Formula	Space group	Functional	Result
Nb3W2	Fmmm	HSE06	calculated energy band gap 0.00 eV
layered LiMoO₂	R3̄m	HSE06	DOS within ~0.2 eV of EF 0.183 states/eV per atom; average Fermi velocity 8.351 10⁵ m/s